First-principles data

Sc incorporated on the Y sublattice (site 1 of 2) in In<sub>5</sub>Y<sub>4</sub>La (space group #123) (1/16 substitution) was studied in DFT-PBEsol, where its density of electronic states g(E) within roughly 0.4 eV on either side of the Fermi level equals 0.616 states/eV per atom.

The (100) face of K2NiF4-type RuSr<sub>2</sub>O<sub>4</sub> (thickness t = 3.8 Å) was studied in DFT (r2SCAN), where its mean distance to the closest neighbouring atom equals 2.106 Å, its vertical distance between the film's topmost and bottommost nuclei equals 2.560 Å and its smallest interatomic separation equals 1.930 Å.

Within hybrid DFT (HSE06), Ni4Zn (space group R-3m) (remark: doubtful: the cells may be in different spin or electronic states, so their differences needn't come from the stated change) is found to have a density of electronic states g(E) within roughly 0.2 eV on either side of the Fermi level of 0.339 states/eV per atom, a DOS spin polarization near E<sub>F</sub> of -37.60 % and a largest local magnetic moment (spin contribution) of 1.105 μ_B.

Within DFT-PBEsol, Mg incorporated on the Zn sublattice (next to 3 In and 6 Sc) in InZnSc (space group #157) (1/9 substitution) is found to have a density of electronic states g(E) within roughly 0.4 eV on either side of the Fermi level of 0.646 states/eV per atom.

A neutral N monovacancy (site 1 of 2) in Hf<sub>5</sub>ScN<sub>6</sub> (space group #12) (36-site supercell, all Δμ = 0 relative to the elemental phases) was studied in DFT (r2SCAN) (remark: doubtful), where its energy of formation equals 3.69 eV.

Within PBEsol+SOC, Hf incorporated on the vanadium sublattice in A15 PtV<sub>3</sub> (space group #223) (x_Hf = 16.7%) is found to have a density of electronic states g(E) within roughly 0.4 eV on either side of the Fermi level of 1.160 states/eV per atom.

Within DFT (r2SCAN), Pb substituting for Tl in Tl2PdCl3Br (space group Amm2) (1 in 8) is found to have an energy of substitution of 0.20 eV.

Within r2SCAN+D4, a neutral O interstitial in InBi<sub>2</sub>O<sub>4</sub>F (space group #12) (supercell of 24 atoms) is found to have a calculated widest band gap in the vicinity of the Fermi level of 2.686 eV and a calculated energy gap between occupied and unoccupied states of 2.686 eV.

Within DFT (r2SCAN), a neutral N interstitial in pyrite-type PdN<sub>2</sub> (supercell size: 48 atoms, chemical potential limit: Pd-rich) is found to have an energy of formation of 2.81 eV.

Within hybrid DFT (HSE06), Ru incorporated on the Co sublattice (site 2 of 4) in CuCo<sub>8</sub>Sc<sub>3</sub> (space group #8) (1/24 substitution) is found to have a density of electronic states g(E) within roughly 0.4 eV on either side of the Fermi level of 0.309 states/eV per atom, a DOS spin polarization near E<sub>F</sub> of 8.63 %, a total spin magnetic moment of the cell of 35.37 μ_B and a largest local magnetic moment (spin contribution) of 2.064 μ_B.

Eu2MgZnAl6 (space group C222) was studied in DFT-PBEsol, where its enthalpy of formation equals -0.28 eV atom⁻¹.

Within DFT (r2SCAN), MoTiN (space group #129) is found to have an incompressibility of 260 GPa.

AgRhMg<sub>6</sub> (space group #139) was studied in hybrid DFT (HSE06), where its calculated band-gap energy equals 0.00 eV.

Within DFT (r2SCAN), the (0001) surface of Ag3InGa3 (space group P63/mmc) (9.5 Å film) is found to have a surface energy γ of 0.50 J m⁻².

chalcopyrite CuBSe2 (space group I-42d) was studied in DD-r2SCANH, where its calculated widest band gap in the vicinity of the Fermi level equals 2.339 eV and its calculated energy gap between occupied and unoccupied states equals 2.339 eV.

Within hybrid DFT (HSE06), the (100) face of Hg<sub>2</sub>Cd<sub>3</sub>S<sub>3</sub>Se<sub>2</sub> (space group #5) (thickness t = 18.8 Å) is found to have a calculated band-gap energy of 1.44 eV.